r²SCAN+D3(BJ) predicts that germanium monophosphide [No. 160] has an average DOS within approximately ±0.2 eV of the Fermi level of 0.021 states/eV per atom.
PET-OMat-S (machine-learned potential) gives Ti2VSn(110) surface [No. 123] (d_slab = 11.7 Å) a γ_surf of 1.47 J/m^2.
r²SCAN+SOC predicts that the point defect Ti_Zr (next to 3 Ir and 4 P) in Zr2IrP [No. 2] (substitution level 1/16) (remark: doubtful: it includes the strain energy of another functional's geometry) has a substitution energy E_sub of 0.61 eV.
DFT-r2SCAN gives MnCu3Fe2Ge6 [No. 12] a formation energy of 0.11 eV atom⁻¹.